formula, symmetry, system, theory, remark, ⁵⁹Co nuclear quadrupole coupling constant [MHz]
monoclinic HfO2, #14, "Co_i defect, charge +3, spin 1, about Ci symmetry, nucleus: Co with 4 O at 1.82 to 1.84 Å and 2 Hf at 2.59 Å, part of the defect and with the most spin", PBEsol on HSE06 geometries, not checked against measurements; another electronic state than HSE06's, -107